clean Rh(111), surface Rh atom (bonded to 9 Rh, and to Br of the adsorbate; level with the adsorbate-free surface's top heavy atom; one of 3 alike) beside adsorbed atomic Br, coverage 1.01 per nm² by PBEsol ΔSCF on r2SCAN+rVV10 geometries → Rh 3d5/2 core-electron binding energy (CEBE) from EF on a scale anchored to one measured line 306.88 eV, Rh 3d5/2 binding energy shift relative to the substrate peak -0.34 eV